Calculated properties

Q: What does HSE06 give for N2 as a molecular interstitial in an amorphous oxide with cation composition In:Ga = 2:1 (void-adjacent site where it sits as molecular N2 in charge state 0, neither N bonded to a metal, E_F at the CBM, relative to N2 gas) (remark: a learned potential made the glass; not checked against measurements; without dispersion; one site in one model)?
A: The formation energy in charge state 0 is 1.95 eV.

Task: estimate the r2SCAN+rVV10 result for tetragonal (P42/nmc) ZrO2 with La on 6.25% of the cation sites, Gd on 6.25% of the cation sites and compensating vacancies on 3.12% of the O sites (stress-free, one quasi-random Zr28La2Gd2O62 cell).
Answer: density 6.245 g cm⁻³ and effective phonon frequency of the polar modes 240 1/cm

Task: estimate the optB88-vdW//rev-vdW-DF2 result for the reaction Ru(CH2CHCHCH2)(PhEt)* + O* → Ru(CH2CHCHCH)(PhEt)* + OH* on Ru(10-11) (PhEt: ethylbenzene) (remark: the same calculation in rev-vdW-DF2 missed its lab check).
Answer: energy barrier measured from the isolated adsorbed reactants 1.57 eV

Q: What does r2SCAN+rVV10 give for the reaction Al-O + NH3 → Al-NH2 + H-O of one molecule with one Al-O bond in a-Zr2Al2O7 (at one 1.78 Å bond picked as typical, with the attacked Al bonded to 5 O, and the leaving O to 2 Al and 1 Zr at angles of 95° and 136° to the bond, at the transition state) (remark: a learned potential made the glass; other bonds change too; the attacked bond doesn't fully break)?
A: The imaginary vibrational frequency with the remaining glass atoms frozen is 1033 1/cm, the internuclear distance r between the attacked aluminum and the leaving oxygen is 1.76 angstrom, the distance of the molecule's nitrogen atom from the attacked aluminum atom is 2.03 angstrom, the r(N_mol···H_transferred) is 1.28 angstrom and the distance between the leaving O and the transferred H is 1.25 angstrom.

Task: estimate the r2SCAN+rVV10 result for N2O/r-TiO2(110) (clean) (associative (non-dissociative) adsorption at 0.87 nm⁻²).
Answer: shortest O-Ti bond length between adsorbate and surface 2.43 angstrom, largest change in N-O bond length on adsorption 0.009 angstrom and largest change in d(N–N) from the free to the adsorbed molecule -0.006 angstrom

Q: What does rev-vdW-DF2 give for an ordered monolayer of the amine C6H7N (R-NH2 → RNH2*, R = phenyl) on clean Mo(110) single-crystal surface (remark: this kind of calculation missed its lab check)?
A: The packing density with the lowest energy per molecule among 3.58, 4.09 and 4.77 is 3.58 molecules/nm².

Q: What does scalar-relativistic Hartree-Fock give for an isolated system of one neutral calcium atom and one neutral zirconium atom (lowest-energy state found, zero impact parameter, as a function of c.m. collision energy) (remark: not checked against measurements)?
A: The distance of closest approach at 1 eV is 2.487 angstrom, the distance of closest approach at 3 eV is 2.140 angstrom, the distance of closest approach at 10 eV is 1.735 angstrom, the distance of closest approach at 30 eV is 1.409 angstrom, the distance of closest approach at 100 eV is 1.081 angstrom and the distance of closest approach at 300 eV is 0.820 angstrom.

Q: What does RPBE on rescaled rev-vdW-DF2 geometries give for inward diffusive transport of carbon at the aluminum termination of θ-CuAl2(001) (1.4 carbon atoms nm⁻², surface to subsurface (depth ≤ 2.15 Å), most stable site in each region) (remark: not checked against measurements)?
A: The zero-point-exclusive overall barrier height is 1.21 eV.

Q: What does r2SCAN-D4/SMD//B3LYP-D4 with 12 explicit outer waters give for the reaction [AuBr2(H2O)2]⁺ + Br⁻ ⇌ [AuBr3(H2O)] + H2O in aqueous solution (remark: the same calculation in ωB97M-V/SMD missed its lab check; the method's mean absolute error on like measurements is 1.9 log units)?
A: The log10 of the stability constant at 25 °C is 4.4.

Q: What does LAK on r2SCAN geometries give for an O atom (bonded to 1 In and 3 Zn; to 1 In and 4 Zn without the defect; 3.22 Å from the defect) at an O vacancy holding one H (charge -1; as H on metal; the missing O was bonded to 1 In and 3 Zn; nearest metals Zn at 1.5 Å, Zn at 1.7 Å, Zn at 1.8 Å, Zn at 2.6 Å and Zn at 2.9 Å) in amorphous indium zinc oxide with an atomic In:Zn ratio of 1:3 (remark: such values missed their lab check; a learned potential made the glass; metals trap two of the electrons, and in HSE06 such forms are almost never as stable as charge +1)?
A: The oxygen-17 quadrupolar coupling C_Q is -3.28 MHz.

Task: estimate the LAK on r2SCAN geometries result for an H atom (neighbours Ga at 1.60 Å (which has 3 O), In at 1.92 Å (5 O); nearest O at 2.41 and 2.51 Å) at an O vacancy holding two H (charge +2; as one H on metal and a hydroxyl; the missing O was bonded to 2 In, 1 Ga and 1 Zn; nearest metals Ga at 1.8 Å, In at 2.2 Å, Zn at 2.5 Å, In at 2.5 Å and In at 3.6 Å) in amorphous InGaZnO_x (In/Ga/Zn molar ratio 2/3/1) (remark: such values missed their lab check, which had only other elements; a learned potential made the glass).
Answer: NQCC C_Q for ²H 0.106 MHz and asymmetry parameter of the nuclear quadrupole interaction 0.08

Q: What does transition-state theory on ωB97M-V//r2SCAN+rVV10 give for the reaction O-H* + SiMe3(NEt2) → O-SiMe3* + HNEt2 (SiMe3(NEt2) = (diethylamino)trimethylsilane) on amorphous SiO2 with 4.1 OH per nm² (1.45 nm² cell, gas at 10 Pa) (remark: r2SCAN+rVV10 missed its lab check on sticking probabilities; one patch of a glass that a learned potential made; the reference surface relaxed to a lower form; the slab has a lower form)?
A: The log10(k_−1/s⁻¹) for the reverse step at 250 °C is 1.1 and the lg of the reactive collision probability at the surface at 250 °C is -2.3.

Task: estimate the r2SCAN+rVV10 result for the reaction MoO2Cl2 → MoO2Cl* + Cl* (dissociative adsorption) on clean TiN(100) (surface supercell of 1.16 nm²) (remark: this method missed its lab check on barriers).
Answer: activation barrier relative to the adsorbed state 0.87 eV, apparent barrier referenced to separated reactants -3.99 eV and activation energy of the reverse reaction 0.26 eV

Task: estimate the PBE0-D3(BJ)//ωB97X-D3(BJ) result for the gas-phase ion-pair formation e⁻ + TiCp(OMe)3 → Ti(OMe)3⁺ + Cp⁻ + e⁻ (remark: not checked against measurements).
Answer: thermochemical threshold E_th(0 K) 7.79 eV

Q: What does optB88-vdW//rev-vdW-DF2 give for splitting of AlH(CH3)* into AlH* + CH3* on the mixed aluminum/cobalt-terminated CoAl(110) surface (remark: this method puts whole depositions too far uphill)?
A: The ΔE of reaction with adsorbates at infinite separation is 0.70 eV.

Q: What does optB88-vdW//rev-vdW-DF2 give for atomic chlorine adsorbed on Al-terminated Al3Ta(110) (remark: the same calculation in rev-vdW-DF2 missed its lab check on binding energies)?
A: The adsorption free energy in the harmonic approximation at 200 °C and 10 Pa is -2.92 eV, the adsorption free energy in the harmonic approximation at 300 °C and 10 Pa is -2.72 eV and the adsorption free energy in the harmonic approximation at 400 °C and 10 Pa is -2.52 eV.

Task: estimate the r2SCAN with HSE06 band edges result for Hf on B's site in cubic BAs (space group F-43m) (in the growth that favours it most, with chemical potentials relative to the elements of -2.72 eV for Hf and -0.24 eV for B) (remark: the defect may not keep this charge in a larger cell; not checked against measurements).
Answer: defect formation energy of the +2 charge state for E_F at the valence band edge 6.07 eV

Task: estimate the rev-vdW-DF2 result for SiF3I adsorbed at the Ru/Si-terminated (110) face of CsCl-type RuSi.
Answer: minimum adsorbate–surface I–Ru distance 2.82 angstrom, d_F–Si of the adsorbed species 1.58 angstrom and d_Si–I of the adsorbed species 2.46 angstrom

Q: What does RPBE//rev-vdW-DF2 give for the surface reaction cyclo[C(CH2CH3)CH2CH2CH2CH](ads) → cyclo[C(CH2CH3)CH2CH2CHCH](ads) + H(ads) on NiAl(110) with mixed Al/Ni termination?
A: The E_TS relative to the gas-phase reactant is 1.63 eV.

Q: What does r2SCAN give for an O atom (bonded to 1 In and 2 Ga; 3.85 Å from the defect) at interstitial H (charge -1; as H on metal; nearest metals In at 1.7 Å, Zn at 3.0 Å, Ga at 3.2 Å, Zn at 3.4 Å and Zn at 3.5 Å) in a-InGaZnO4 obtained at a quenching rate of 270 K ps⁻¹ (remark: such values missed their lab check; a learned potential made the glass; usually not the lowest form at this charge)?
A: The oxygen-17 quadrupolar coupling C_Q is 5.37 MHz and the asymmetry parameter of the nuclear quadrupole interaction is 0.41.

Task: estimate the B2GP-PLYP-D3(BJ)//ωB97X-D3(BJ) result for the gas-phase dissociation HfCp2Cl → HfCpCl + Cp (remark: not checked against measurements; a ground state's spin is unsure).
Answer: energy required to break the bond at T = 0 K 4.75 eV

Task: estimate the PBEsol ΔSCF on r2SCAN+rVV10 geometries result for an N atom (in C11H22HfN3; bonded to 2 C and Hf, and to Ru of the surface) of reacted HfCp(NMe2)3 (split into C11H22HfN3 (on Al and Ru) and H (on Ru)) on clean RuAl(110) (adsorbed at an areal density of 1.00/nm²) (remark: its lab check passed, but had no case like this; other products may be lower).
Answer: N 1s binding energy (referenced to the Fermi level, calibrated to one measured line) 398.46 eV

Task: estimate the transition-state theory on rev-vdW-DF2//r2SCAN+rVV10 result for the reaction OH* + Hacac → acac* + H2O (Hacac = acetylacetone (enol)) on wurtzite CoO(0001) with 5.7 bridging OH per nm² (a model of cobalt's native oxide) (1.40 nm² cell, gas at 10 Pa) (remark: this method missed its lab check on sticking probabilities; this method nearly closes the oxide's gap).
Answer: Arrhenius activation energy at 250 °C, relative to the adsorbed state 0.17 eV, log10(k/s⁻¹) from the adsorbed state at 250 °C 11.0, log10(k_−1/s⁻¹) for the reverse step at 250 °C 5.3 and lg of the reactive collision probability at the surface at 250 °C -2.0

Q: What does CCSD(T)//PBE0-D3(BJ) give for the gas-phase reaction GeH3(NEtMe) → GeH2 + HNEtMe (remark: not checked against measurements)?
A: The ΔH_298K for the reaction is 147.3 kJ/mol.

Q: What does HSE06 on r2SCAN geometries give for an interstitial metal atom, Ir, in a-SiN:H with hydrogen concentration of 20 at.% (defect charge +3, E_F at mid-gap, mean over cells (lowest-energy site in each)) (remark: not checked against measurements; the glass is a bond-switching model; the glass settled further in some cells)?
A: The solution energy relative to a free Ir atom is -0.68 eV.

Task: estimate the one-shot HSE06 on r2SCAN+rVV10 orbitals and geometries result for an unsupported 6-cation-layer slab model of the (0001) surface of α-Ga2O3 (corundum, R-3c) (Miller indices referred to a 5.0 × 5.0 × 13.4 Å cell, 1 HF adsorbed per 22 Å² surface cell on each side) (remark: not checked against measurements; sensitive to the arrangement of H; the k-mesh can miss a band edge).
Answer: ionization energy averaged over both surfaces 10.48 eV, electron affinity E_vac − E_C (avg. of both sides) 5.63 eV and calculated band gap E_g (counting any surface states) 4.84 eV

Task: estimate the HSE06 result for Mg-site Mn in MgO (most stable configuration of each charge state) (remark: not checked against measurements).
Answer: relaxation volume in charge state 0 3.7 Å3

Q: What does r2SCAN on HSE06 geometries give for a defect pair of Cu in an interstitial position and a substitutional Zn atom in Si (charge 0, spin 1/2, about Cs symmetry, nucleus: Cu with 1 Zn at 2.32 Å and 7 Si at 2.52 to 2.89 Å, part of the defect, 2.53 Å from the atom with the most spin) (remark: transition-metal guests' couplings missed their lab check; much of the isotropic part may be the PAW potential's error; the orbital term is left out, and may be large)?
A: The A_iso(⁶³Cu) is -74.2 MHz.

Q: What does RPBE//rev-vdW-DF2 give for the reaction Al(CH2CHCH2)(N(CH3)2)* → Al(N(CH3)2)* + CH2CHCH2* on Al/Ir-terminated IrAl(110) (remark: this method puts whole depositions too far uphill)?
A: The ΔE of reaction with adsorbates at infinite separation is -0.71 eV.

Q: What does ωB97M-V/C-PCM//B3LYP-D4 give for Si-H bond breaking by aqueous OH⁻ etchant on silicon (SiH(SiH3)2-H cluster model) (no further explicit waters, etchant at 1 mol/L, associative path) (remark: this method missed its lab check; with so few waters the separated reactants lie too high, so the etchant seems too reactive)?
A: The largest free energy barrier at 25 °C measured from the reactants or any preceding minimum is 38.6 kJ/mol and the log10 of the pseudo-first-order Eyring rate constant per bond in s⁻¹ at 25 °C and 1 mol/L etchant is 6.0.

Task: estimate the RPBE on rescaled r2SCAN geometries result for B trapped at a vacancy in Rh (space group Fm-3m) (remark: not checked against measurements).
Answer: common logarithm of the vacancy content per matrix atom that puts half of the B in B–vacancy complexes at 100 °C -7.0, common logarithm of the vacancy content per matrix atom that puts half of the B in B–vacancy complexes at 400 °C -4.4 and common logarithm of the vacancy content per matrix atom that puts half of the B in B–vacancy complexes at 800 °C -3.3

Q: What does r2SCAN+rVV10 give for the short-circuited W(110)/Pca2_1-Hf0.5Zr0.5O2(001)/W(110) heterostructure (8 cation planes thick, ordered alloy, bcc W strained to fit the film, abrupt single-domain model, polarization counted from cubic fluorite, with La in place of all the outermost cations and 1/2 O removed for each outermost cation at its top interface) (remark: not checked against measurements; such voltages were far off in lab checks, mostly with the wrong sign)?
A: The built-in bias from the top-minus-bottom electron barrier difference at zero electric displacement is 0.20 V.